Computed values

SevenNet-l3i5 (machine-learned potential) gives ZrRhGa [P-6m2] an energy relative to the P-62m structure of 98.92 meV/atom.
PET-OMat-S (machine-learned potential) gives KS [P63/mmc] (started as wurtzite) an energy relative to the P-62m structure of 646.6 meV/atom.
DFT-LDA predicts that intermetallic HgScAu [P63/mmc, #194] (remark: doubtful: it includes the strain energy of another functional's geometry) has an energy relative to the P-62m structure of -33.46 meV/atom.
HISS predicts that the zirconium iridium silicide ZrIrSi [Pnma, #62] (remark: doubtful: it includes the strain energy of another functional's geometry) has an energy relative to the P-62m structure of -22.71 meV/atom.
PBEsol+D3(BJ) predicts that the barium antimonide BaSb [C2/m, #12] (remark: doubtful: it includes the strain energy of another functional's geometry) has an energy relative to the P-62m structure of 2.11 meV/atom.
DFT-LDA predicts that the cobalt nickel arsenide CoNiAs [P4/nmm, #129] (remark: doubtful: it includes the strain energy of another functional's geometry) has an energy relative to the P-62m structure of -71.62 meV/atom.
DFT-LDA gives intermetallic YNiIn [Pnma, #62] (remark: doubtful: it includes the strain energy of another functional's geometry) an energy relative to the P-62m structure of 25.70 meV/atom.